Simulation summary

Co2Cu5(1 0 0) surface in Immm, no. 71, film 3.7 angstroms in thickness by MS0 → density of states within about 0.2 eV of the Fermi level 0.464 states/eV per atom, largest spin moment on one atom 1.997 μB
K2PdNiH6(11-20) surface in P-3m1, no. 164, film 8.4 angstroms in thickness by DFT-PBEsol → density of states within about 0.2 eV of the Fermi level 0.097 states/eV per atom
TiWB2 in Pmc21, no. 26 by DFT-PBEsol → density of states within about 0.2 eV of the Fermi level 0.189 states/eV per atom, shear modulus (Hill average) 237.7 GPa, Young's modulus (Hill average) 562.9 GPa, Poisson's ratio (Hill average) 0.184, longitudinal speed of sound in a polycrystal 7.687 km/s, transverse speed of sound in a polycrystal 4.783 km/s
CuAl2Se4(1 0 1) surface in I-42m, no. 121, film 19.1 angstroms in thickness by DFT-r2SCAN → density of states within about 0.2 eV of the Fermi level 0.675 states/eV per atom